Computed values

Al2AsP (space group No. 11) by LDA → formation energy -0.28 eV per atom